Calculated properties

Task: estimate the DFT-r2SCAN result for LiRhSiO4 (Pnma).
Answer: shear modulus 87 GPa and Young's modulus 219 GPa

Q: What does DFT-r2SCAN give for BaLa₉Al₂N₈ (P4mm, tetragonal)?
A: The shear modulus is 45 GPa and the Young's modulus is 114 GPa.

Q: What does r²SCAN+rVV10 give for PbY₂ThTe₆ (C2/m, monoclinic)?
A: The shear modulus is 15 GPa and the Young's modulus is 39 GPa.

Task: estimate the r²SCAN+rVV10 result for WTe₂ (tungsten telluride) (R3m, rhombohedral).
Answer: shear modulus 29 GPa and Young's modulus 69 GPa
Measurements on WTe2 (Pmn21) find a Young's modulus of 149.1 GPa (monolayer).

Task: estimate the DFT-r2SCAN result for ZrAsP (P4/nmm, tetragonal).
Answer: shear modulus 51 GPa and Young's modulus 135 GPa

Q: What does DFT-r2SCAN give for Tl₂Ni₂O₇ (Fd-3m, cubic)?
A: The shear modulus is 99 GPa and the Young's modulus is 256 GPa.

Q: What does r²SCAN+rVV10 give for Sc2Cr3O12 (R-3)?
A: The shear modulus is 14 GPa and the Young's modulus is 32 GPa.

Q: What does r²SCAN+U give for CdNiSi₂O₆ (C2/c, monoclinic)?
A: The shear modulus is 54 GPa and the Young's modulus is 140 GPa.

Q: What does DFT-r2SCAN give for HfZrC₂ (R-3m, rhombohedral)?
A: The shear modulus is 183 GPa and the Young's modulus is 436 GPa.

Q: What does r²SCAN+rVV10 give for Cu₂HgSnTe₄ (Pnma, orthorhombic)?
A: The shear modulus is 18 GPa and the Young's modulus is 45 GPa.

Task: estimate the DFT-r2SCAN result for PbGe₇O₁₆ (P1, triclinic).
Answer: shear modulus 19 GPa and Young's modulus 41 GPa

Task: estimate the DFT-r2SCAN result for KCa₂Ta₃O₁₀ (P2₁/c, monoclinic).
Answer: shear modulus 48 GPa and Young's modulus 122 GPa